Computed values

| formula | symmetry | system | functional | remark | result |
|---|---|---|---|---|---|
| the reaction Ni(EtCp)* → Ni(cyclo[C(CHCH3)CHCHCHCH])* + H* on Ni(111) | - | - | RPBE//rev-vdW-DF2 | this method puts whole depositions too far uphill | reaction energy (each species adsorbed separately) 0.92 eV |
| gaseous [BCl2I]2 | - | - | PBE0-D3(BJ) | - | dipole moment 0.02 D; HOMO energy -7.90 eV; theoretical HOMO-LUMO gap 5.79 eV; zero-point energy 36.6 kJ/mol; standard entropy at 298 K 484 J/(mol K); harmonic wavenumber of the strongest infrared band 845 cm-1 |
| a free-standing (010) film of 2 cation layers cut from polar orthorhombic (Pca21) ZrO2 | - | polar axis c, bare | PBEsol on r²SCAN+rVV10 geometries | not checked against measurements | energy of the crystal that it was cut from relative to the bulk monoclinic (P21/c) phase 52.3 meV per cation |
| surface reaction CCHCC_ads → CHC_ads + C2_ads over Ir(211) | - | - | optB88-vdW//rev-vdW-DF2 | not checked against measurements | reaction energy (each species adsorbed separately) -0.81 eV |
| amorphous carbon-doped silicon oxide (SiCOH) with a methyl/Si molar ratio of unity (represented by Si₂₂C₂₂O₃₃H₆₆) | - | one Ar atom, most favorable site in one cell, center to nearest glass atom 2.87 Å before insertion, shortest contact after insertion 2.94 Å for Ar–H | PBE0-D3(BJ) on r²SCAN+rVV10 geometries | not checked against measurements; the glass is a bond-switching model | solution energy (from the free gas, negative if bound) -0.20 eV |
| H/Si(100)-(2×1) with H-Si-Si-H dimers | - | etch step (*Si)2(*SiH)Si(NH2) + HF(g) → (*Si)2SiF(NH2) + *SiH2 (HF breaking the Si-Si dimer bond), supercell cross-section 1.18 nm² | HSE06-D3(BJ)//r²SCAN+rVV10 | r2SCAN+rVV10 missed its lab check on barriers | activation barrier (from the adsorbed state) 1.79 eV; transition-state energy (relative to the separated reactants) 1.26 eV; reverse barrier 2.62 eV |
| Nb₂B₃ | #63 | - | GGA-PBEsol | not checked against measurements | Fermi surface area summed over both spins 28.8 Å⁻²; mean Fermi velocity 6.86 ×10⁵ m/s; density of states at the Fermi level 0.280 states/(eV atom) |
| amorphous SiO2 with 4.1 OH per nm² | - | reaction O-H* + Mo(NtBu)2(NMe2)2 → O-Mo(NtBu)2(NMe2)* + HNMe2 (Mo(NtBu)2(NMe2)2 = bis(tert-butylimido)bis(dimethylamido)molybdenum) at a full inhibitor layer of acetic acid (bound by AcOH + OH* → C2H3O2* + H2O; 3.4 per nm²), 1.45 nm² cell | r²SCAN+rVV10 | an unconfirmed saddle; one patch of a glass that a learned potential made; the slab has a lower form | Bader charge of the reacting O atom at the transition state -1.52 e; Bader charge of the reacting H atom at the transition state 0.60 e; Bader charge of the reacting Mo atom at the transition state 2.29 e; Bader charge of the reacting N atom at the transition state -1.16 e |
| corundum (Al₂O₃) | - | hydrogen interstitial, N↑ − N↓ equivalent to 1 μB at q = 0 and 0 μB at q = -1 | r²SCAN | one charge is never the lowest (negative U); such energies were too low in their lab check | vertical emission energy if radiative (electron capture at charge 0) 0.62 eV; vertical photoionization energy (electron release from charge -1) 5.36 eV; vertical emission energy if radiative (hole capture at charge -1) 1.79 eV; vertical photoionization energy (hole release from charge 0) 6.53 eV |
| the gas-phase reaction SbH2 → SbH + H | - | - | ωB97M-V//PBE0-D3(BJ) | - | bond dissociation enthalpy at 298 K 260.1 kJ/mol; Gibbs energy of reaction at 298 K and 1 bar 233 kJ/mol; Gibbs energy of reaction at 500 K and 1 bar 213 kJ/mol; Gibbs energy of reaction at 700 K and 1 bar 193 kJ/mol |
| free pair of neutral argon and xenon atoms | - | lowest state found, E(AB) − E(A) − E(B) | scalar-relativistic LDA | the same calculation in r2SCAN missed its lab check on noble gases' repulsion below 80 eV | interaction energy (0.25 Å apart) 9989.6 eV; interaction energy (0.3 Å apart) 6576.8 eV; interaction energy (0.35 Å apart) 4434.4 eV; interaction energy (0.4 Å apart) 3116.1 eV; interaction energy (0.45 Å apart) 2271.3 eV; interaction energy (0.5 Å apart) 1708.0 eV |
| La₂Au | #62 | at the r2SCAN equilibrium geometry, lattice constants ordered b < a < c | r²SCAN + spin-orbit coupling + Boltzmann transport with a constant mean free path | the same calculation in r2SCAN missed its lab check; so anisotropic that a polycrystal's value can lie far from the mean | apparent carrier density from the size of the mean Hall coefficient at 295 K 1.82 ×10²² cm⁻³; Hall mobility at 295 K per nm of mean free path 1.50 cm²/(V s) |
| low-density a-InGaZnO₄ model with ρ = 4.75 g·cm⁻³ | - | O atom (of a hydroxyl; neighbours Zn at 2.11 Å (which has 3 O), In at 2.16 Å (5 O), Ga at 2.28 Å (5 O); H at 0.965 Å; 0.97 Å from the defect) at interstitial H (charge -1; as a hydroxyl; nearest metals Zn at 2.6 Å, In at 2.7 Å, Ga at 2.7 Å, Zn at 2.8 Å and Ga at 2.9 Å) | HSE06 ΔSCF on r²SCAN geometries | a learned potential made the glass; metals trap two of the electrons, and in HSE06 such forms are almost never as stable as charge +1; includes a lasting rearrangement of the glass; without the cell's charged background, about 0.2 eV higher per unit of positive charge | core-level O 1s binding-energy shift (relative to its element's mean in the defect-free film) 1.26 eV |
| H/Si₀.₅Ge₀.₅(100)-(2×1) with 1 H on every dimer atom | - | reaction Si-H* + HfCl4 → Si-HfCl3* + HCl (ligand exchange on a hydrogen-ended surface), periodic surface cell, 1.22 nm² | transition-state theory on RPBE//r²SCAN+rVV10 | not checked against measurements; one random arrangement of the alloy; the products lie above the transition state | log10 of the rate of crossing the barrier in s⁻¹ (from the gas at 1 Torr, per free site, 100 °C) -28.1; log10 of the rate of crossing the barrier in s⁻¹ (from the gas at 1 Torr, per free site, 200 °C) -21.7; log10 of the rate of crossing the barrier in s⁻¹ (from the gas at 1 Torr, per free site, 300 °C) -17.6; log10 of the rate of crossing the barrier in s⁻¹ (from the gas at 1 Torr, per free site, 400 °C) -14.6 |
| Mo₃Si | #223 | exchange of a host Si atom with a neighboring Si vacancy, jump distance 4.23 Å, fractional displacement (0.5, 0.5, 0.5) | RPBE | not checked against measurements | energy barrier 6.61 eV |
| TiAl | #123 | migration of the carbon interstitial, highest saddle point for diffusion in the (001) plane, C coordinated by 2 Al and 2 Ti | r²SCAN | run without spin, though r2SCAN would give the crystal moments | vibrational energy ħω of C in the fixed host (lower of two modes across the path) 56 meV; vibrational energy ħω of C in the fixed host (higher of two modes across the path) 96 meV |
| a free-standing (100) film of 6 cation layers cut from antipolar orthorhombic (Pbca) Hf0.5Zr0.5O2 | - | indexed on a 10.0 × 5.2 × 5.1 Å cell, Hf and Zr in alternate planes, bare | HSE06 on r²SCAN+rVV10 geometries | not checked against measurements; the k-mesh can miss a band edge | ionisation energy (mean of both faces) 8.12 eV; electron affinity (mean of both faces) 2.88 eV; theoretical band gap (counting any surface states) 5.24 eV |
| rutile TiO2 with 1 Al for Ti and 1 interstitial H in 8 formula units | - | lowest arrangement found, (110) film clamped to the lattice of RuO2, space group P1, the ideal rutile cell's axes a ≤ b | r²SCAN+rVV10 | not checked against measurements; the cell is polar, so this may be a frozen ferroelectric's response; undoped rutile TiO2 comes out much too soft; includes local shifts around the defects | ionic polarization from formal charges 23.0 μC/cm² |
| bare Mo(110) | - | reaction C6H6N* + H2 → aniline + H* at a full inhibitor layer of aniline (bound by aniline → C6H6N* + ½ H2; 2.6 per nm²), 1.54 nm² cell | optB88-vdW//r²SCAN+rVV10 | r2SCAN+rVV10 missed its lab check on layers' densities and losses | reaction energy (from the separated reactants to the adsorbed products) -0.04 eV; reaction energy (from the separated reactants to the separated products) 2.02 eV; reaction energy (from the separated reactants to the separated products, with the surface annealed) 1.67 eV; desorption energy of the gaseous product 2.07 eV |
| amorphous mixed oxide of indium, gallium and zinc in the atomic proportions 4:2:3 | - | O atom (bonded to 2 In, 1 Ga and 1 Zn; 3.99 Å from the defect) at an O vacancy holding one H (charge -1; as H on metal; the missing O was bonded to 2 In and 1 Zn; nearest metals In at 1.7 Å, In at 2.1 Å, Zn at 2.1 Å, In at 3.4 Å and In at 3.5 Å) | LAK on r²SCAN geometries | such values missed their lab check; a learned potential made the glass; metals trap two of the electrons, and in HSE06 such forms are almost never as stable as charge +1; the sign means little, as η is near 1 | quadrupole coupling C_Q of ¹⁷O -1.51 MHz |
| HCl on a distorted clean cubic TaN(100) surface | - | coverage 0.65 per nm², reacted: split into Cl (on Ta) and H (on Ta), 1 Cl-H bond opened | r²SCAN+rVV10 | this method missed its lab check; the thin slab distorts; the surface is metastable, as it has a lower form | reactive adsorption energy from the gas (negative if exothermic) -2.87 eV |
| the reaction CHOH* → HCO* + H* on Si-terminated NbSi2(10-12) | - | - | RPBE//rev-vdW-DF2 | the surface itself rearranges | activation barrier from the adsorbed reactant 0.51 eV |
| SiH₃CH₂CHCH₂(ads) → SiH₂CH₂CHCH₂(ads) + H(ads) on Si-terminated IrSi(011) (axes b < a < c) | - | - | r²SCAN+rVV10//rev-vdW-DF2 | not checked against measurements; a pose with a barely broken bond is lower | reaction energy (each species adsorbed separately) -1.97 eV |
| Al-doped m-Hf₀.₅Zr₀.₅O₂ (P21/c), 6.25 cat% Al, with 1.56% compensating O vacancies | - | zero stress, one Hf₁₅Zr₁₅Al₂O₆₃ special quasirandom structure (SQS) | r²SCAN | - | mean static permittivity (at fixed strain) 18.3; lowest principal static permittivity (at fixed strain) 15.4; middle principal static permittivity (at fixed strain) 18.8; highest principal static permittivity (at fixed strain) 20.7 |